DFT results

When ordered Mg0.5Zn0.5Se (P3m1, No. 156) is calculated with DFT-HSE06, the theoretical band gap Eg is 2.6 eV.